Computed values

r2SCAN ΔSCF on r2SCAN+rVV10 geometries run on bare a-InGaZnO4 surface, O atom (bonded to Mo) of intact adsorbed MoO2Cl2, surface coverage 0.86 nm⁻² (remark: its lab check passed, but had no case like this; one small patch, and a learned potential made the glass; partly dissociated, with a bond stretched by over 18%; at best metastable, as a reacted form is lower) finished: ΔBE_initial(O 1s) vs. substrate peak = 1.51 eV